DFT results

At the HSE06 ΔSCF on r2SCAN+rVV10 geometries level, a Cl atom (in Cl3Hf; bonded to Hf; Cl-Hf 2.33 Å) of reacted HfCl4 (split into Cl3Hf (on F and O) and Cl (on Al)) on Al2O3 (amorphous, 7.2 surface F per nm²) (coverage = 0.90/nm2) (remark: not checked against measurements; one small patch, and a learned potential made the glass; the surface is metastable, as it has a lower form; other products may be lower) shows a Cl 2p3/2 binding energy shift relative to Cl bonded to Hf in gas-phase HfCl4 of -0.80 eV.

According to RPBE//r2SCAN+rVV10, the reaction Cl* + H* → HCl(g) (recombinative desorption) at the two atoms of one dimer (Si-Cl and Si-H) on Si(001)-(2×1):H with one As atom in the nearest like top-layer position not directly bonded to the reaction site, which is itself not part of the H coverage (no H on As, 2.36 nm² surface cell) (remark: r2SCAN+rVV10 missed its lab check on barriers; the saddle may be that of another motion) has a reaction barrier of 2.52 eV, a reverse activation energy from the adsorbed products of 0.00 eV and a max(Ej − Ei) over all states i and later states j of the reaction path, including the desorbed state of 2.52 eV.

According to TASK on r2SCAN geometries, InGaZnO4 (R3m) with Sn on 6.25% of the Ga sites (7.7×10²⁰ cm⁻³) (crystal with Ga and Zn in separate layers, periodic array of neutral dopants, at the undoped r2SCAN lattice, no spin-orbit coupling) (remark: the same calculation in HSE06 missed its lab check) has a Fermi level position with respect to the valence band edge (EF − Ev) of 3.399 eV, an increase in the optical absorption threshold energy of 0.731 eV, an electron optical mass of 0.402 m₀ and a bare plasma frequency ωp of 1.62 eV.

According to r2SCAN ΔSCF on r2SCAN+rVV10 geometries, a surface F atom (bonded to 2 Sn; 0.8 Å below the surface's top heavy atom; one of 6 alike) of fluorinated rutile SnO2(110), with 4.7 terminal F and 4.7 bridging F per nm² (remark: its lab check passed, but had no case like this) has a F 1s binding energy (referenced to the vacuum level, calibrated to one measured line) of 693.46 eV.

At the r2SCAN level, interstitial H in a non-crystalline In-Ga-Zn mixed oxide (In:Ga:Zn = 2:1:2 by moles of metal) (model 2 (161 atoms/cell), Fermi level at EC, reservoir ½H2) (remark: a learned potential made the glass; the activation energy is too high, to judge by measurements) shows an E_f + Em (lowest formation energy, long-range migration barrier), q = +1 of 0.01 eV.

At the r2SCAN+rVV10 level, hexafluorobutadiene adsorbed on bare Ti(0001) (adsorbed without dissociation, 0.84/nm²) (remark: the slab's magnetism is unchecked; the slab's magnetism is probably much exaggerated; at best metastable, as a reacted form is lower in r2SCAN+rVV10; some Bader basins are ill defined) shows a net QTAIM charge of the adsorbate of -0.18 e.

According to PBEsol, wurtzite-phase Zn0.67Mg0.33O with an uncompensated oxygen vacancy concentration of 2.08% of O sites (no applied stress, one SQS realization with cell contents Zn32Mg16O47, uniformly poled (one domain)) (remark: not checked against measurements) has an elastic tensor component C11 of 190 GPa, an elastic tensor component C12 of 108 GPa, an elastic tensor component C13 of 97 GPa, an elastic tensor component C33 of 183 GPa and an elastic tensor component C44 of 41 GPa.

At the harmonic transition-state theory on optB88-vdW//rev-vdW-DF2 level, bond scission in CHCHCHC* to give CHCHC* and CH* on ZrSi2(021) with Si termination (axis convention c < a < b) (remark: the same calculation in rev-vdW-DF2 missed its lab check on barriers) shows a 200 °C forward rate constant, log10(k/s⁻¹) of 0.6, a 300 °C forward rate constant, log10(k/s⁻¹) of 2.8, a 400 °C forward rate constant, log10(k/s⁻¹) of 4.4 and a log10 of the site-normalized backward rate constant in s⁻¹ at unit coverages, 300 °C of -3.7.

At the r2SCAN+rVV10 level, polar Pca2₁ HfO2 containing Ba on 3.12% of cation sites together with compensating O-site vacancies on 1.56% of O sites (mechanically free, single Hf31BaO63 SQS, monodomain, long axis as 1, polarization as 3, sign of P taken from the fluorite reference) (remark: not checked against measurements) shows a piezoelectric modulus d33 of -2.1 pm/V, a piezoelectric modulus d31 of -2.5 pm/V, a piezoelectric modulus d32 of -2.6 pm/V, a piezoelectric modulus d15 of -2.7 pm/V, a piezoelectric modulus d24 of 5.8 pm/V and an effective thin-film piezoelectric constant d33,f, clamped in plane, along c of -3.72 pm/V.

According to optB88-vdW//rev-vdW-DF2, bond scission in adsorbed AlH(N(CH3)2) yielding the adsorbates AlH and N(CH3)2 on the W(110) facet (remark: this method puts whole depositions too far uphill) has a reaction energy for separately adsorbed reactants and products of 0.09 eV.

At the r2SCAN+rVV10//rev-vdW-DF2 level, the reaction cyclo[CH2CH2CHCHCH]* → CpH* + H* on Ni/Si-terminated NiSi(010) (axes b < a < c) (remark: not checked against measurements) shows a reaction energy for separately adsorbed reactants and products of -0.48 eV.

According to HSE06, Ti_W with an adjacent Se vacancy in freestanding single-layer 2H-WSe2 (remark: a lower bound, as the guest's own compounds aren't counted; not checked against measurements) has an E_form (neutral, W-rich, hcp Ti reservoir) of 1.13 eV and an E_form (neutral, Se-rich, hcp Ti reservoir) of 0.16 eV.